Calculations on Ca₂Pt₄Al₃Si (P4̄m2) with r2SCAN yield a 5d orbital population per Pt atom (occupied states) of 9.1, a platinum 5d band centre (filled states only, Fermi level at zero) of -4.09 eV, a 3p orbital population per Al atom (occupied states) of 2.3, an aluminum 3p band centre (filled states only, Fermi level at zero) of -3.57 eV, a 3p orbital population per Si atom (occupied states) of 3.0 and a silicon 3p band centre (filled states only, Fermi level at zero) of -3.90 eV.
Calculations on Cs2PaO4 (I4/mmm) with r2SCAN yield a 5p orbital population per Cs atom (occupied states) of 5.9, a cesium 5p band centre (filled states only, Fermi level at zero) of -7.11 eV, a 6d orbital population per Pa atom (occupied states) of 1.7, a protactinium 6d band centre (filled states only, Fermi level at zero) of -2.70 eV, a 5f orbital population per Pa atom (occupied states) of 1.6 and a protactinium 5f band centre (filled states only, Fermi level at zero) of -1.57 eV.
Calculations on SrLa₅Ag₆ (Cmmm) with r2SCAN yield a 5d orbital population per La atom (occupied states) of 2.3, a lanthanum 5d band centre (filled states only, Fermi level at zero) of -1.67 eV, a 4f orbital population per La atom (occupied states) of 0.1, a lanthanum 4f band centre (filled states only, Fermi level at zero) of -1.54 eV, a 4d orbital population per Ag atom (occupied states) of 9.7 and a silver 4d band centre (filled states only, Fermi level at zero) of -5.02 eV.
Calculations on FePt2Sn4 (R-3m) with r2SCAN yield a 3d orbital population per Fe atom (occupied states) of 6.6, an iron 3d band centre (filled states only, Fermi level at zero) of -2.97 eV, a 5d orbital population per Pt atom (occupied states) of 9.0, a platinum 5d band centre (filled states only, Fermi level at zero) of -4.05 eV, a 5s orbital population per Sn atom (occupied states) of 1.5 and a tin 5s band centre (filled states only, Fermi level at zero) of -7.60 eV.
Calculations on Y2PdGe (Amm2) with r2SCAN yield a 4p orbital population per Ge atom (occupied states) of 3.3 and a germanium 4p band centre (filled states only, Fermi level at zero) of -2.10 eV.
With r2SCAN, we obtain for NdCuGe2 (Cmcm) a 5d orbital population per Nd atom (occupied states) of 2.3, a neodymium 5d band centre (filled states only, Fermi level at zero) of -2.77 eV, a 3d orbital population per Cu atom (occupied states) of 9.7, a copper 3d band centre (filled states only, Fermi level at zero) of -3.90 eV, a 4s orbital population per Ge atom (occupied states) of 1.4 and a germanium 4s band centre (filled states only, Fermi level at zero) of -9.05 eV.
With r2SCAN, we obtain for Nb₃B₂As (P6₃/mmc) a 4p orbital population per As atom (occupied states) of 3.5 and an arsenic 4p band centre (filled states only, Fermi level at zero) of -3.78 eV.
With r2SCAN, we obtain for sillimanite-type LiZn(SO₄)F a 2p orbital population per F atom (occupied states) of 5.8 and an occupied F 2p band center relative to the valence band maximum of -3.21 eV.
With r2SCAN+rVV10, we obtain for Cs2YCuI6 (C2/m) a 5p orbital population per Cs atom (occupied states) of 6.0, an occupied Cs 5p band center relative to the valence band maximum of -8.20 eV, a 4d orbital population per Y atom (occupied states) of 1.8, a 3d orbital population per Cu atom (occupied states) of 9.9, an occupied Cu 3d band center relative to the valence band maximum of -0.91 eV and a 5p orbital population per I atom (occupied states) of 5.5.
With r2SCAN+rVV10, we obtain for Ba6AsP2 (C2/m) a 5p orbital population per Ba atom (occupied states) of 6.0, a barium 5p band centre (filled states only, Fermi level at zero) of -14.12 eV, a 4s orbital population per As atom (occupied states) of 1.8, an arsenic 4s band centre (filled states only, Fermi level at zero) of -9.60 eV, a 4p orbital population per As atom (occupied states) of 5.0 and an arsenic 4p band centre (filled states only, Fermi level at zero) of -1.69 eV.
Calculations on CuV₃(PO₄)₆ (R3) with r2SCAN yield a 3d orbital population per Cu atom (occupied states) of 8.8, an occupied Cu 3d band center relative to the valence band maximum of -3.36 eV, a 3d orbital population per V atom (occupied states) of 2.9, an occupied V 3d band center relative to the valence band maximum of -4.41 eV, a 3p orbital population per P atom (occupied states) of 1.0 and an occupied P 3p band center relative to the valence band maximum of -5.21 eV.
Calculations on LaRhPtP2 (P4/nmm) with r2SCAN yield a 5d orbital population per Pt atom (occupied states) of 8.7, a platinum 5d band centre (filled states only, Fermi level at zero) of -4.72 eV, a 3p orbital population per P atom (occupied states) of 3.5 and a phosphorus 3p band centre (filled states only, Fermi level at zero) of -4.65 eV.
Calculations on C₁₂H₁₇N₃O₂ (P1̄) with r2SCAN+rVV10 yield a 2p orbital population per C atom (occupied states) of 2.7, an occupied C 2p band center relative to the valence band maximum of -4.91 eV, a 1s orbital population per H atom (occupied states) of 0.6, an occupied H 1s band center relative to the valence band maximum of -5.49 eV, a 2p orbital population per O atom (occupied states) of 4.7 and an occupied O 2p band center relative to the valence band maximum of -3.78 eV.
With r2SCAN, we obtain for CuNi5Te8 (F-43m) a 5p orbital population per Te atom (occupied states) of 4.3 and a tellurium 5p band centre (filled states only, Fermi level at zero) of -3.76 eV.
Calculations on Sc₂MgN (Cmcm) with r2SCAN yield a 3d orbital population per Sc atom (occupied states) of 1.8, a scandium 3d band centre (filled states only, Fermi level at zero) of -2.04 eV, a 2p orbital population per N atom (occupied states) of 4.2 and a nitrogen 2p band centre (filled states only, Fermi level at zero) of -4.15 eV.
With r2SCAN, we obtain for Ti2Ge3Si (Pmma) a 3p orbital population per Si atom (occupied states) of 2.7 and a silicon 3p band centre (filled states only, Fermi level at zero) of -4.42 eV.
Calculations on VNiRhGa (I4̄m2) with r2SCAN yield a 3d orbital population per V atom (occupied states) of 3.8, a vanadium 3d band centre (filled states only, Fermi level at zero) of -2.37 eV, a 3d orbital population per Ni atom (occupied states) of 8.8, a nickel 3d band centre (filled states only, Fermi level at zero) of -2.37 eV, a 4d orbital population per Rh atom (occupied states) of 8.3 and a rhodium 4d band centre (filled states only, Fermi level at zero) of -3.49 eV.
Calculations on YIr₄Zn₈ (I4/mmm) with r2SCAN yield a 4d orbital population per Y atom (occupied states) of 2.4, an yttrium 4d band centre (filled states only, Fermi level at zero) of -3.10 eV, a 5d orbital population per Ir atom (occupied states) of 8.5, an iridium 5d band centre (filled states only, Fermi level at zero) of -2.78 eV, a 3d orbital population per Zn atom (occupied states) of 10 and a zinc 3d band centre (filled states only, Fermi level at zero) of -7.49 eV.
With r2SCAN, we obtain for La₂RuIr₃ (P6₃/mmc) a 5d orbital population per La atom (occupied states) of 2.3, a lanthanum 5d band centre (filled states only, Fermi level at zero) of -2.83 eV, a 4f orbital population per La atom (occupied states) of 0.3, a lanthanum 4f band centre (filled states only, Fermi level at zero) of -1.85 eV, a 4d orbital population per Ru atom (occupied states) of 7.2 and a ruthenium 4d band centre (filled states only, Fermi level at zero) of -2.18 eV.
Calculations on VFeIrGa (F4̄3m) with r2SCAN yield a 4s orbital population per Ga atom (occupied states) of 1.2, a gallium 4s band centre (filled states only, Fermi level at zero) of -8.16 eV, a 4p orbital population per Ga atom (occupied states) of 2.7 and a gallium 4p band centre (filled states only, Fermi level at zero) of -4.27 eV.
With r2SCAN, we obtain for La2Pd9Al (Cmmm) a 5d orbital population per La atom (occupied states) of 1.9, a lanthanum 5d band centre (filled states only, Fermi level at zero) of -2.80 eV, a 4f orbital population per La atom (occupied states) of 0.2, a lanthanum 4f band centre (filled states only, Fermi level at zero) of -2.19 eV, a 4d orbital population per Pd atom (occupied states) of 9.3 and a palladium 4d band centre (filled states only, Fermi level at zero) of -2.78 eV.
With r2SCAN, we obtain for Sc₃PdGa₃Ge₂ (P6̄2m) a 3d orbital population per Sc atom (occupied states) of 1.9, a scandium 3d band centre (filled states only, Fermi level at zero) of -2.36 eV, a 4d orbital population per Pd atom (occupied states) of 9.2, a palladium 4d band centre (filled states only, Fermi level at zero) of -4.37 eV, a 4s orbital population per Ga atom (occupied states) of 1.1 and a gallium 4s band centre (filled states only, Fermi level at zero) of -7.48 eV.
With r2SCAN, we obtain for Nb₄Mn₃Ru (Pmmm) a 4d orbital population per Nb atom (occupied states) of 4.2, a niobium 4d band centre (filled states only, Fermi level at zero) of -3.13 eV, a 3d orbital population per Mn atom (occupied states) of 5.9, a manganese 3d band centre (filled states only, Fermi level at zero) of -2.14 eV, a 4d orbital population per Ru atom (occupied states) of 7.2 and a ruthenium 4d band centre (filled states only, Fermi level at zero) of -3.65 eV.
Calculations on CaLaAgFeO₆ (P1) with r2SCAN+U yield a 4d orbital population per Ag atom (occupied states) of 9.1, an occupied Ag 4d band center relative to the valence band maximum of -4.32 eV, a 5d orbital population per La atom (occupied states) of 1.2, an occupied La 5d band center relative to the valence band maximum of -2.98 eV, a 4f orbital population per La atom (occupied states) of 0.2 and an occupied La 4f band center relative to the valence band maximum of -1.94 eV.